At the r2SCAN meta-GGA level, MnIr3 (space group P63/mmc) shows a total magnetic moment per atom of 0.00 μ_B/atom.
At the r2SCAN meta-GGA level, MgPdTeO6 (space group P321) shows a r2SCAN electronic dielectric constant of 5.78.
According to r2SCAN meta-GGA, orthorhombic Rb6NaLa3Th2O12 (space group Pnnm, no. 58) has a formation energy from the elements of -2.80 eV atom⁻¹.
According to r2SCAN meta-GGA, orthorhombic CaSn intermetallic (space group Cmcm, no. 63) has a shear modulus of 26 GPa and an E of 64 GPa.
At the r2SCAN meta-GGA level, a (011) slab of orthorhombic Sc3WRe5 intermetallic (space group Imma, no. 74) shows a surface formation energy of 2.85 J m⁻².
According to r2SCAN meta-GGA, cubic PrHfO3F (space group Fd-3m, no. 227) has a formation energy from the elements of -3.77 eV atom⁻¹.
According to r2SCAN meta-GGA, a V_O[0] center in monoclinic Y4GaO6(AsO4) (space group Cc, no. 9) has a change in net magnetic moment per vacancy of 0.00 Bohr magnetons.
At the r2SCAN+rVV10 level, tetragonal Sn3GeS8(110) surface (space group P-4, no. 81) (remark: from the mean of two faces 0.5 eV apart) shows an electron affinity (semilocal DFT) of 4.54 eV and an E_vac − E_VBM (semilocal DFT) of 6.85 eV.
According to HSE06 hybrid DFT, cubic K2ZnSnO3 (potassium zinc tin oxide) (space group P2_13, no. 198) has a calculated band-gap energy of 3.29 eV.
According to r2SCAN meta-GGA, La3Al5O12 garnet(110) surface (remark: may be polar) has a surface formation energy of 1.80 J m⁻².
At the r2SCAN+rVV10 level, rhombohedral PbZnH6F12 (space group R-3, no. 148) shows a calculated band-gap energy of 3.94 eV.
According to r2SCAN meta-GGA, A-site-ordered perovskite GdCu3Mn4O12 (remark: the magnetic order is undecided) has a maximum atomic magnetic moment μ_max of 6.91 Bohr magnetons, a magnetization of 0.18 T, an abs((N_↑ − N_↓)/(N_↑ + N_↓)) at E_F of 100 % and a magnetic energy difference ΔE = E_other − E_FM (lowest-energy other order) of -76 meV per magnetic atom.
According to r2SCAN meta-GGA, cubic CaNiSi (calcium nickel silicide) (space group P2_13, no. 198) has a crystal density of 3.72 g/cm^3, a decomposition energy ΔE_d (compound minus competing phases) of 14 meV/atom, an E_coh of 4.38 eV atom⁻¹ and a total density of states (TDOS) at E_F of 0.20 per eV per atom.
According to r2SCAN+U, triclinic KCu3Ni3Sc(P2O7)4 (space group P1, no. 1) has a total magnetic moment per atom of 0.00 μ_B/atom.
At the r2SCAN meta-GGA level, tetragonal CuNi4Co4Ga3O16 (space group P-4m2, no. 115) shows a shear modulus of 86 GPa and an E of 227 GPa.
At the r2SCAN meta-GGA level, orthorhombic Cd2BeO3 (cadmium beryllium oxide) (space group Cmc2_1, no. 36) shows a formation energy from the elements of -1.75 eV atom⁻¹.
At the r2SCAN meta-GGA level, tetragonal HfTi2Hg4 intermetallic (space group I4/mmm, no. 139) shows a shear modulus of 39 GPa and an E of 103 GPa.
At the r2SCAN meta-GGA level, monoclinic K3Yb(OH)6 (space group C2/c, no. 15) shows a bulk modulus B of 29 GPa.
At the r2SCAN meta-GGA level, a (11-20) slab of trigonal CuAu2Zn2Ga intermetallic (space group P-3m1, no. 164) shows an energy of hydrogen adsorption with the regularized-restored SCAN (r²SCAN) functional of 0.08 eV.
According to HSE06+D3, monoclinic Cs2Mg2AlSbTe3 (space group Cm, no. 8) has a total magnetic moment per atom of 0.00 μ_B/atom.
At the r2SCAN meta-GGA level, trigonal AgPH2 (space group P3_121, no. 152) shows a formation energy from the elements of 0.04 eV atom⁻¹.
According to r2SCAN+U, FeTaO4 (space group C2/m) has a lowest antisite pair formation energy of 1.09 eV.
According to HSE06 hybrid DFT, monoclinic CuNbF8 (copper niobium fluoride) (space group P2_1/c, no. 14) has a calculated smallest valence-to-conduction band separation at the same k-point of 3.85 eV and a calculated energy gap including spin-orbit interaction of 3.83 eV.
According to r2SCAN meta-GGA, Hf12Ga4Sn5B12 (space group P321) has a bulk modulus B of 150 GPa.